DFT results

tetragonal CsK₄CuO₂Se (P4/mmm) (+1.5% uniaxial deformation along [001], cell otherwise fixed) was studied in mBEEF, where its E(ε) − E(0) equals 1.081 meV atom⁻¹ and its uniaxial stress σ (positive in tension) equals 0.785 GPa.

tetragonal silver tin antimonide (Ag₄SnSb) (P4mm) was studied in r2SCAN meta-GGA, where its V/N equals 21 Å³/atom.